CoSiGe (space group P4/nbm) (2 + 2 superlattice) was studied in DFT-r2SCAN, where its formation energy per atom equals -0.07 eV/atom.

HfTiCr4 (space group No. 51) (2:2 superlattice) was studied in DFT-HSE06, where its N(E) within ~0.4 eV of EF equals 0.432 states/eV per atom, its modulus of rigidity (Hill average) equals 72.62 GPa, its VRH Young's modulus equals 196.2 GPa, its νH equals 0.351, its vL (polycrystal) equals 6.013 km/s and its aggregate shear-wave velocity VS equals 2.879 km/s.

Within vdW-DF-cx, CrCu3 (space group Pm-3m) (remark: not the ground state) is found to have a N(E) within ~0.4 eV of EF of 0.574 states/eV per atom, a DOS spin polarization near EF of 3.16 % and a largest local magnetic moment (spin contribution) of 3.371 μB.

SnZnSSe (space group P3m1) was studied in r2SCAN+rVV10, where its unit cell dimension a equals 3.858 Å, its c-axis lattice parameter equals 15.88 Å, its crystallographic density Dx equals 4.788 g/cm3, its average nearest-neighbor distance ⟨dNN⟩ equals 2.482 Å and its avg. distance from S to its 3 NNs equals 2.267 Å.

Within r2SCAN+rVV10, NiPtO4 (space group P-3m1) (3 + 3 superlattice) is found to have a crystallographic density Dx of 8.280 g/cm3, an average nearest-neighbor distance ⟨dNN⟩ of 1.958 Å, a unit cell dimension a of 2.963 Å, a c-axis lattice parameter of 25.14 Å, an avg. distance from Ni to its 6 NNs of 1.916 Å and an avg. distance from Pt to its 6 NNs of 2.001 Å.

Within DFT-r2SCAN, Ti2W4MnCo (space group No. 11) (2:2 superlattice) is found to have a N(E) within ~0.4 eV of EF of 0.593 states/eV per atom, a DOS spin polarization near EF of 13.90 % and a largest local magnetic moment (spin contribution) of 1.492 μB.

Within DFT-PBEsol, Au3InBiSb (space group Cmme) (2 + 2 superlattice) is found to have a volume of 23.3 Å³/atom.

PtGe2 (space group No. 58) was studied in DFT-HSE06, where its formation energy per atom equals -0.41 eV/atom.